DFT results

| Compound | Symmetry | Method | Computed smallest valence-to-conduction band gap at the same k-point [eV] |
|---|---|---|---|
| rhombohedral B2NP | R3m, rhombohedral | HSE06@PBE | 2.387 |